- TlPbPuBr₆ in P3̄1c: r2SCAN+U mean Bader charge (Tl) 0.75 e, mean Bader charge (Pb) 1.22 e, mean Bader charge (Pu) 1.95 e, mean Bader charge (Br) -0.65 e